| formula | system | method | result |
|---|---|---|---|
| Fe(OH)(H₂O)₅⁺ (aq) | octahedral, quintet | B3LYP-D4/C-PCM with no outer waters | bond length r(O-H) at the H bearing the most positive charge 0.971 Å; zero point energy E_ZP 345.4 kJ/mol; iron coordination number (CN) 6 |
| aqueous [CrO₂(H₃SiO₄)(OH)] complex | tetrahedral, singlet, ligand bound by 1 O, protonated at O ×3; ligand, in any protonation state: silicate | B3LYP-D4/C-PCM with no outer waters | bond length r(O-H) at the H bearing the most positive charge 0.978 Å; zero point energy E_ZP 177.0 kJ/mol; chromium coordination number (CN) 4 |